DFT-PBEsol run on α-cristobalite SiO2(101) at a coverage of 4.9 NH2 nm⁻², band of the antisymmetric N-H stretch of NH2 bonded to Hf and Si (one mode per cell) at the reacting site after the step N-H* + HfCl4 → N-HfCl3* + HCl, 1.6 nm² cell (remark: such values missed their lab check in r2SCAN+rVV10; one of several forms of this termination; the product may have lower forms) finished: harmonic wavenumber = 3390 cm-1
rev-vdW-DF2//r2SCAN+rVV10 run on bare Cu(111) surface, reaction Hf(NMe2)4 → C8H23HfN4* + H* (by C-H scission; Hf(NMe2)4 = tetrakis(dimethylamido)hafnium) at a full inhibitor layer of methanesulfonic acid (bound by MeSO3H → CH3SO3* + ½ H2; 5.4 per nm²), 1.48 nm² cell (remark: not checked against measurements; includes a rearrangement of the surface; the inhibitors move aside, over an unknown barrier; the reference layer relaxed to a lower form) finished: reaction energy (from the separated reactants to the adsorbed products) = -1.32 eV
r2SCAN + transition-state theory with a kT/h prefactor run on O vacancy near the interface of La-doped HfO2/SiO2 on Si(001), 0.2 Å into the amorphous HfO2 from interface 2, the first interface of SiO2 with HfO2, total charge 0, reaction: the O vacancy + H2 → 2 H on its cations (remark: one path at one site in one model; the bonds that change differ from those named; not checked against measurements) finished: log10 of the zero-point-corrected reverse rate per second (at 125 °C) = 6.5, log10 of the zero-point-corrected reverse rate per second (at 400 °C) = 9.4
BEEF-vdW on rev-vdW-DF2 geometries run on bare (-111)-oriented monoclinic HfO2 surface, ordered monolayer of the thiol C18H38S (R-SH → RS* + H*, R = octadecyl, H* on a surface anion), 2.29 molecules per nm², 1 per cell (remark: not checked against measurements) finished: reaction energy per molecule (from the uncoated surface and the gas, negative if favourable) = -2.28 eV
r2SCAN with HSE06 band edges run on sinoite (disilicon dinitride oxide), Cr_i (remark: a lower state may be missing; an unsure finite-size correction; such peaks were too low in GaN) finished: emission peak if radiative (electron capture at charge +2) = 2.99 eV
ωB97M-V//r2SCAN+rVV10 run on hydroxylated anatase TiO2(001) (4.7 terminal OH per nm²) with adsorbed HfBr4, coverage 0.78 per nm², intact (remark: not checked against measurements; distant slab atoms move, so it may depend on the cell's size; the real surface's reconstruction is left out) finished: adsorption energy (negative if bound) = -1.97 eV
HISS run on an O vacancy near the interface of HfO2/SiO2 on Si0.75Ge0.25(001) strained to Si, 0.3 Å into the Si0.75Ge0.25 from interface 1, the upper (001) face of Si0.75Ge0.25 against SiO2, total charge 0, reaction: Si-Si + NH3 → Si-NH2 + H-Si (remark: one path at one site in one model; not checked against measurements) finished: forward barrier = 4.03 eV, reverse barrier = 1.55 eV, reaction energy (final less initial state) = 2.48 eV
CCSD(T)//ωB97X-D3(BJ) run on gas-phase reaction HF + cyclo[NHSiH2NHSiH2] → NH2SiH2NHSiH2F, second reactant: a molecular model of a silazane ring of two Si; surface modeled: silicon nitride (remark: not checked against measurements; a structure keeps a stray imaginary mode) finished: reaction enthalpy at 298 K = -177.8 kJ/mol
r2SCAN+rVV10 run on polar orthorhombic (Pca21) Hf0.5Zr0.5O2 with La on 6.25% of the cation sites and Ta on 6.25% of the cation sites, (001) film at -2% biaxial strain, one quasi-random Hf14Zr14La2Ta2O64 cell finished: effective coordination number of La = 6.8, mean bond length of La = 2.351 Å, effective coordination number of Hf = 6.7, mean bond length of Hf = 2.120 Å, effective coordination number of Zr = 6.7, mean bond length of Zr = 2.132 Å
rev-vdW-DF2 on r2SCAN+rVV10 geometries run on hydrogenated amorphous silicon nitride (SiN:H) with 20% H (modelled as Si44N62H26), one Xe atom, at one cell's lowest site, centred 0.73 Å from the nearest atom of the undisturbed glass, closest contact Xe to H 2.42 Å (remark: not checked against measurements; the glass is a bond-switching model; counted from a lower form of the glass) finished: solution energy (from the free gas, negative if bound) = 0.84 eV
r2SCAN-D4//ωB97X-D3(BJ) run on gas-phase dissociative ionization e⁻ + GaMe2(Me-amd) → GaMe(Me-amd)⁺ + CH3 + 2 e⁻, Me-amd: N,N'-dimethylacetamidinato (remark: not checked against measurements) finished: thermochemical threshold energy at 0 K = 8.29 eV
rev-vdW-DF2 run on the reaction Ti(NH3)I3* → Ti(NH3)I2* + I* on N/Ti-terminated TiN(100) (remark: this method missed its lab check; the top lies below the separated reactants or products) finished: activation barrier from the adsorbed reactant = 0.60 eV